When tetragonal YFe2Al2C (P4/mmm, no. 123) is calculated with DFT-r2SCAN, the real part ε1 of the complex permittivity for 633 nm light is 0.47 and the ε″(633 nm) is 14.

When orthorhombic La3Ir2Zn3 (Cmcm, no. 63) is calculated with DFT-r2SCAN, the real part ε1 of the complex permittivity for 633 nm light is 0.21 and the ε″(633 nm) is 20.

When tetragonal Ba2Sc2Sb2S (I4/mmm, no. 139) is calculated with r2SCAN+rVV10, the real part ε1 of the complex permittivity for 633 nm light is 7.5 and the ε″(633 nm) is 8.3.

We ran DFT-r2SCAN on tetragonal Ba3Lu2O7 (I4/mmm, no. 139) and found that its real part ε1 of the complex permittivity for 633 nm light is -0.73 and its ε″(633 nm) is 1.1.

When monoclinic Ni8Ga2Si (C2/m, no. 12) is calculated with DFT-r2SCAN, the real part ε1 of the complex permittivity for 633 nm light is -8.8 and the ε″(633 nm) is 17.

We ran DFT-r2SCAN on trigonal BaYPd2As2 (P-3m1, no. 164) and found that its real part ε1 of the complex permittivity for 633 nm light is 4.5 and its ε″(633 nm) is 16.

We ran DFT-r2SCAN on trigonal La2Pd4GaSn (P-3m1, no. 164) and found that its real part ε1 of the complex permittivity for 633 nm light is -3.0 and its ε″(633 nm) is 8.0.

When TaWMo (I4mm) is calculated with DFT-r2SCAN, the real part ε1 of the complex permittivity for 633 nm light is -0.59 and the ε″(633 nm) is 24.

When hexagonal Zr4SnN3 (P6_3/mmc, no. 194) is calculated with DFT-r2SCAN, the real part ε1 of the complex permittivity for 633 nm light is -6.9 and the ε″(633 nm) is 26.

We ran DFT-r2SCAN on V4Al41 (F-43m) and found that its real part ε1 of the complex permittivity for 633 nm light is -11 and its ε″(633 nm) is 45.

When tetragonal Ca2MgAg3Ga4 (P-4m2, no. 115) is calculated with DFT-r2SCAN, the real part ε1 of the complex permittivity for 633 nm light is -15 and the ε″(633 nm) is 7.3.

We ran DFT-r2SCAN on tetragonal CaScSn6 (P4/mmm, no. 123) and found that its real part ε1 of the complex permittivity for 633 nm light is -23 and its ε″(633 nm) is 27.

When cubic ScHfNi2 (Fm-3m, no. 225) is calculated with DFT-r2SCAN, the real part ε1 of the complex permittivity for 633 nm light is 2.8 and the ε″(633 nm) is 8.7.

When orthorhombic Sc4Bi3Te (Cmmm, no. 65) is calculated with r2SCAN+rVV10, the real part ε1 of the complex permittivity for 633 nm light is 10 and the ε″(633 nm) is 14.

We ran DFT-r2SCAN on Th2BeC2 (I4/mmm) and found that its real part ε1 of the complex permittivity for 633 nm light is -1.5 and its ε″(633 nm) is 9.9.

When orthorhombic Mg2InSn2 (Cmmm, no. 65) is calculated with DFT-r2SCAN, the real part ε1 of the complex permittivity for 633 nm light is -17 and the ε″(633 nm) is 14.

When ZrAu4In (Cmmm) is calculated with DFT-r2SCAN, the real part ε1 of the complex permittivity for 633 nm light is 7.6 and the ε″(633 nm) is 24.

When tetragonal BaIn2Sn2 (I4/mmm, no. 139) is calculated with DFT-r2SCAN, the real part ε1 of the complex permittivity for 633 nm light is -0.59 and the ε″(633 nm) is 30.

When monoclinic Cu3Ag (P2_1/m, no. 11) is calculated with DFT-r2SCAN, the real part ε1 of the complex permittivity for 633 nm light is -11 and the ε″(633 nm) is 7.5.

We ran DFT-r2SCAN on Ba2Pt6BSb (R-3m) and found that its real part ε1 of the complex permittivity for 633 nm light is -2.1 and its ε″(633 nm) is 18.

When monoclinic Mg2Zn3Ga2 (C2/m, no. 12) is calculated with DFT-r2SCAN, the real part ε1 of the complex permittivity for 633 nm light is -13 and the ε″(633 nm) is 27.

When tetragonal Zr5Al2Sb (I4/mcm, no. 140) is calculated with DFT-r2SCAN, the real part ε1 of the complex permittivity for 633 nm light is 2.8 and the ε″(633 nm) is 16.

When orthorhombic Mg5NiAg2 (Pbam, no. 55) is calculated with DFT-r2SCAN, the real part ε1 of the complex permittivity for 633 nm light is -21 and the ε″(633 nm) is 18.

When orthorhombic Ca2RhCuGa (Imm2, no. 44) is calculated with DFT-r2SCAN, the real part ε1 of the complex permittivity for 633 nm light is -1.2 and the ε″(633 nm) is 11.